compound	space group	system	method	remark	result
amorphous In-Ga-Zn oxide (In:Ga:Zn = 4:1:1)	-	O atom (bonded to 2 In, 1 Ga and 1 Zn; 3.01 Å from the defect) at interstitial H (charge -1; as a hydroxyl; nearest metals Ga at 2.5 Å, Ga at 2.5 Å, In at 2.6 Å, In at 2.7 Å and In at 2.8 Å)	LAK on r²SCAN geometries	such values missed their lab check; a learned potential made the glass; the structure isn't a minimum in HSE06; metals trap two of the electrons, and in HSE06 such forms are almost never as stable as charge +1	quadrupole coupling C_Q of ¹⁷O -0.88 MHz
gallium phosphide (GaP)	-	Si–Zn complex (SiGa–ZnGa), q = 0	r²SCAN	such values missed their lab check, which had only other elements; one k-point can split like atoms by about 0.3 eV	initial-state P 2p binding-energy shift from the perfect crystal (one atom 1.3 Å from the defect's centre) 0.06 eV; initial-state P 2p binding-energy shift from the perfect crystal (mean over 2 atoms 3.0 Å from the defect's centre, the lower in value of 2 sorts there) -0.39 eV; initial-state P 2p binding-energy shift from the perfect crystal (mean over 2 atoms 3.0 Å from the defect's centre, the higher in value of 2 sorts there) 0.42 eV; initial-state Ga 2p binding-energy shift from the perfect crystal (mean over 4 atoms 3.3 Å from the defect's centre) 0.04 eV; initial-state P 2p binding-energy shift from the perfect crystal (one atom 4.0 Å from the defect's centre) 0.44 eV; initial-state P 2p binding-energy shift from the perfect crystal (one atom 4.1 Å from the defect's centre) -0.40 eV
magnesium oxide (MgO)	-	Al–B complex (AlMg–BMg), q = +2	r²SCAN	such values missed their lab check	initial-state O 1s binding-energy shift from the perfect crystal (mean over 2 atoms 3.6 Å from the defect's centre) 0.81 eV; initial-state O 1s binding-energy shift from the perfect crystal (one atom 4.4 Å from the defect's centre) 0.79 eV
single Ir_Ru defect on a site 3.9 Å under the stepped (10-15) surface of Ru	-	-	rev-vdW-DF2	-	height of Ir above the clean surface's top atoms -3.88 Å; displacement of Ir from the lattice site 0.00 Å; distance from Ir to the nearest Ru 2.65 Å; Bader charge of Ir -0.35 e; largest displacement of a host atom 0.02 Å
low quartz (SiO2)	-	Al–K complex (Al(Si)–K(i)), charge +1, spin 1/2, about C1 symmetry, nucleus: Si with 4 O at 1.59 to 1.67 Å, 1.67 Å from the atom with the most spin	DD-PBE0 on HSE06 geometries	HSE06, which gave the structure, may spread the hole too far; the isotropic part lacks core polarization	isotropic ²⁹Si hyperfine coupling a 25.0 MHz; axial ²⁹Si hyperfine coupling b (A∥ = a + 2b) -0.84 MHz
monoclinic ZrO2	P21/c	Cl on O's site next to interstitial F, charge -1, spin 1/2, on the O site with 3 Zr at a mean 2.09 Å, about C1 symmetry, nucleus: Zr with 7 O at 2.04 to 2.35 Å and 1 Cl at 3.26 Å, 4.01 Å from the atom with the most spin	PBEsol on HSE06 geometries	-	net spin on the atom (in its Voronoi cell) 0.038 electrons
indium aluminum nitride (InAl7N8)	Cm	Pt substitutional on In (PtIn), ordered phase of the alloy	r²SCAN with HSE06 band edges	-	lowest stable charge -3 e
gallium nitride (GaN)	-	Mn–Li complex (Mn(Ga)–Li(i)), charge 0, spin 5/2, about Cs symmetry, nucleus: Ga with 4 N at 1.90 to 1.96 Å, 3.09 Å from the atom with the most spin, mean of 2 alike	DD-PBE0 on HSE06 geometries	-	quadrupole coupling eQVzz/h of ⁶⁹Ga -10.4 MHz; net spin on the atom (in its Voronoi cell) 0.013 electrons
Ni3Si	Pm-3m	K on Ni's site	optB86b-vdW on r²SCAN geometries	not checked against measurements	solution energy (against bulk K and bulk Ni) 6.29 eV
a 3-atom Ni cluster on 4H-SiC(0001), with one H on each top Si atom	-	lowest form found, including any reaction with the surface	PBEsol	the same calculation in r2SCAN+rVV10 missed its lab check; it reacts with the surface, and a lower structure may well be missing	binding energy per atom against isolated adatoms (positive if bound) 0.29 eV; energy per atom relative to the bulk metal 1.19 eV; binding energy per atom against free atoms (positive if bound) 4.27 eV
In-Ga-Zn oxide (amorphous, 3:2:1 metal atomic ratio)	-	metal atom (of those within 4 Å) whose 1s level changes most at interstitial H (charge +1)	LAK on r²SCAN geometries	such values missed their lab check; a learned potential made the glass; some sites include a lasting rearrangement of the glass	size of the quadrupole coupling C_Q of ⁶⁷Zn (mean over 4 sites where that is Zn) 34.1 MHz; size of the quadrupole coupling C_Q of ⁶⁷Zn (lowest of 4 sites where that is Zn) 11.6 MHz; size of the quadrupole coupling C_Q of ⁶⁷Zn (highest of 4 sites where that is Zn) 54.7 MHz; scatter (1σ) of the size of the quadrupole coupling C_Q of ⁶⁷Zn (over 4 sites where that is Zn) 20.4 MHz; size of the quadrupole coupling C_Q of ⁷¹Ga (mean over 16 sites where that is Ga) 19.3 MHz; size of the quadrupole coupling C_Q of ⁷¹Ga (lowest of 16 sites where that is Ga) 12.4 MHz
bare Au(111) substrate	-	ordered monolayer of the thiol C11H22S (R-SH → RS* + ½ H2, R = undec-10-enyl), 5.49 molecules/nm², 2 per cell	rev-vdW-DF2	not checked against measurements; without the herringbone reconstruction	work function of the uncoated surface 5.47 eV
the transition state of the gas-phase protolysis SiI(CH3)3 + HI → SiI2(CH3)2 + CH4	-	singlet path	ωB97X-D3(BJ)	-	Si-C distance (breaking bond) 2.15 Å; Si-C Mayer bond order (breaking bond) 0.59; H-I distance (breaking bond) 2.16 Å; H-I Mayer bond order (breaking bond) 0.35; Si-I distance (forming bond) 3.11 Å; Si-I Mayer bond order (forming bond) 0.35
additional lanthanum atom in the amorphous MgSiO3 matrix	-	q = +3, mean over supercells	HSE06 on r²SCAN geometries	not checked against measurements; a learned potential made the glass; a lower path may be missing	barrier to migrate 10 Å from its lowest site 3.80 eV
In-Ga-Zn oxide (amorphous, 2:1:3 metal atomic ratio)	-	Zn atom (bonded to 3 O; to 4 O without the defect; 2.70 Å from the defect) at interstitial H (charge -1; as a hydroxyl; nearest metals Zn at 2.5 Å, Ga at 2.7 Å, Zn at 2.7 Å, In at 2.9 Å and In at 2.9 Å)	r²SCAN	such values missed their lab check; a learned potential made the glass; it may ionize in a larger cell; metals trap two of the electrons, and in HSE06 such forms are almost never as stable as charge +1; includes a lasting rearrangement of the glass	quadrupole coupling C_Q of ⁶⁷Zn -22.5 MHz; field-gradient asymmetry η 0.15
gaseous SnMe3Cl	-	name: chlorotrimethyltin	G0W0@ωB97X-D3(BJ)//ωB97X-D3(BJ)	not checked against measurements	binding energy of occupied level 8 (counted from the highest, with levels of like energy grouped) 22.7 eV; binding energy of occupied level 9 (counted from the highest, with levels of like energy grouped) 23.9 eV
CaO (100) surface, no adsorbates	-	reaction Ca* + 2 CH3OH(g) → Ca vacancy holding 2 H + Ca(OCH3)2(g) at a top Ca atom (originally bonded to 5 O), 1.37 nm² slab cell	RPBE//r²SCAN+rVV10	r2SCAN+rVV10 missed its lab check on which materials etch	overall reaction energy per atom removed 1.43 eV
clean Ge(111)-2×2 with adatoms	-	reaction InCl3(g) → InCl2* + Cl* (dissociative adsorption; InCl2 goes to the Ge rest atom and Cl to the Ge adatom) at an adatom and the nearest rest atom (bare Ge and bare Ge), 1.66 nm² cell	rev-vdW-DF2//r²SCAN+rVV10	not checked against measurements	adsorption energy before reaction (negative if bound) -1.86 eV; reaction energy (from the separated reactants to the product) -1.51 eV
amorphous In-Ga oxide (In:Ga = 1:5)	-	O atom (bonded to 1 In and 3 Ga; to 3 Ga without the defect; 2.74 Å from the defect) at interstitial H (charge -1; as H on metal; nearest metals Ga at 1.5 Å, Ga at 2.7 Å, Ga at 2.8 Å, Ga at 2.9 Å and Ga at 3.1 Å)	HSE06 on r²SCAN geometries	such values missed their lab check; a learned potential made the glass; usually not the lowest form at this charge	quadrupole coupling C_Q of ¹⁷O 3.02 MHz
ferroelectric orthorhombic HfO2	-	F–Sr complex (FO–SrHf), charge 0, spin 1/2, on the O site with 3 Hf at a mean 2.10 Å, about C1 symmetry, nucleus: Sr with 7 O at 2.31 to 3.04 Å and 1 F at 2.44 Å, part of the defect, 2.33 Å from the atom with the most spin	HSE06	this charge is never the stable one; the electron may be partly the host's own	net f spin on the atom (in its PAW sphere) 0.003 electrons
polar o-HfO2 with 6.25% of the cations replaced by Nd and 1.56% of the O sites left vacant as compensation	-	(001) layer strained biaxially by 0%, random alloy modelled by a single Hf30Nd2O63 SQS, no domain walls, long axis as 1 and polarization direction as 3, fluorite taken as the nonpolar reference	r²SCAN+rVV10	-	clamped-ion piezoelectric constant e33 0.58 C/m²; internal-strain part of the piezoelectric constant e33 -2.07 C/m²; clamped-ion elastic constant C33 439 GPa
TiN(001)/amorphous Al2O3/TiN(001)	-	Ti atom (bonded to 5 N at 2.02 to 2.21 Å; 2.2 Å from the defect's centre; in the electrode's outer plane) at an O vacancy (2.2 Å into the amorphous Al2O3 from the electrode's outer plane) in a stack	r²SCAN ΔSCF	atoms' shifts narrowly missed their lab check; one small model of the interface; the stack has a lower, rebuilt form	core-level Ti 2p3/2 binding energy (from the Fermi level, calibrated to one measured line) 455.20 eV; core-level Ti 2p binding-energy shift (relative to the mean line inside the electrode without the defect) 0.02 eV
zirconium silicide (ZrSi2)	Cmcm	nitrogen atoms inserted at random interstitial positions, concentration of 5.9 per 100 host sites	PBEsol	the interstitials may not be on their most stable site	typical distance from N to the nearest N 3.86 Å; typical distance from N to the nearest Zr 2.19 Å; typical distance from N to the nearest Si 1.78 Å; typical distance from Zr to the nearest Zr 3.59 Å; typical distance from Zr to the nearest Si 2.67 Å; typical distance from Si to the nearest Si 2.54 Å
In-Ga-Zn oxide (amorphous, 3:1:1 metal atomic ratio)	-	O atom (bonded to 3 In and 1 Ga; 2.69 Å from the defect) at an O vacancy with one H 2.2 Å away (charge -1; as H on metal; the missing O was bonded to 4 In; the metals nearest to the vacant site are In at 1.8 Å, In at 2.0 Å, In at 2.4 Å, In at 2.6 Å and In at 3.7 Å)	LAK on r²SCAN geometries	such values missed their lab check; a learned potential made the glass; it may ionize in a larger cell; metals trap two of the electrons, and in HSE06 such forms are almost never as stable as charge +1	quadrupole coupling C_Q of ¹⁷O -3.15 MHz
Sn at the Σ9 (114)[1-10] symmetric tilt grain boundary in fcc Ir	-	substituting for Ir 0.9 Å from the boundary plane, one solute atom per 1.25 nm²	r²SCAN	this method missed its lab check	segregation energy from a substitutional site in bulk Ir (negative if bound) -1.07 eV
In-Ga-Zn oxide (amorphous, 1:4:1 metal atomic ratio)	-	O atom (bonded to 2 In and 2 Ga; 3.02 Å from the defect) at an O vacancy holding one H (charge +1; as H on metal; the missing O was bonded to 1 In, 2 Ga and 1 Zn; nearest metals Ga at 1.8 Å, In at 2.3 Å, Ga at 2.8 Å, Zn at 2.9 Å and Zn at 3.2 Å)	r²SCAN	such values missed their lab check; a learned potential made the glass; the sign means little, as η is near 1	quadrupole coupling C_Q of ¹⁷O 1.67 MHz; field-gradient asymmetry η 0.95
vapor-phase H2S addition to WOF4 producing W(OH)(SH)F4	-	-	ωB97M-V//ωB97X-D3(BJ)	not checked against measurements	reaction enthalpy at 298 K 34.6 kJ/mol; Gibbs energy of reaction at 100 °C and 1 bar 86.4 kJ/mol; Gibbs energy of reaction at 200 °C and 1 bar 100.3 kJ/mol; Gibbs energy of reaction at 300 °C and 1 bar 113.9 kJ/mol; Gibbs energy of reaction at 400 °C and 1 bar 127.3 kJ/mol
oxygen vacancy (V_O) in low-density amorphous InGaZnO4 (ρ = 5.53 g/cm³)	-	averaged over sites	DD-PBE0 + transition-state theory with r²SCAN prefactors	a learned potential made the glass; not checked against measurements; in r2SCAN it would probably ionise first at most sites; a larger cell would probably lower r2SCAN's barrier at most sites	log10 of the lowest-barrier hop's rate per second (charge 0, the vacancy moves, at 100 °C) -12.3; log10 of the lowest-barrier hop's rate per second (charge 0, the vacancy moves, at 400 °C) -0.5
gas-phase dissociative ionization e⁻ + Y(NH2)(OiPr)2 → Y(OiPr)2 + NH2⁺ + 2 e⁻	-	-	B2GP-PLYP-D3(BJ)//ωB97X-D3(BJ)	not checked against measurements	thermochemical threshold energy at 0 K 15.05 eV
(0001)-oriented α-Al2O3 with a hydroxylated surface (15.3 bridging OH sites/nm²)	-	band of the antisymmetric Hf-O stretch of O bonded to two Al and Hf (mixed with the bend of OH bonded to two Al; skeletal bend at Al bonded to six O; the lower in wavenumber of 2 such; one mode per cell) at the reacting site after the step O-H* + (O)2HfCl2* → (O)3HfCl* + HCl (earlier: HfCl4 binds at O-H and loses Cl as HCl, then the grafted group loses Cl as HCl to another O-H), 1.4 nm² per periodic cell	PBEsol	the product may have lower forms	mean length of the stretching bonds 1.923 Å
a-InGaO (In:Ga = 2:1)	-	O atom (bonded to 3 In and 1 Ga; to 2 In and 1 Ga without the defect; 3.97 Å from the defect) at an O vacancy (charge +2; the missing O was bonded to 3 In and 1 Ga; nearest metals In at 2.4 Å, Ga at 2.5 Å, In at 2.5 Å, In at 2.6 Å and Ga at 3.3 Å)	HSE06 on r²SCAN geometries	such values missed their lab check; a learned potential made the glass; includes a lasting rearrangement of the glass	quadrupole coupling C_Q of ¹⁷O -1.35 MHz
non-polar orthorhombic (Pbcn) HfO2 with Ga on 9.38% of the cation sites and V on 9.38% of the cation sites	-	stress-free, one quasi-random Hf26Ga3V3O64 cell	r²SCAN+rVV10	-	mean Bader charge of Ga 2.04 e; mean Bader charge of Hf 2.73 e; mean Bader charge of V 2.38 e; mean Bader charge of O -1.32 e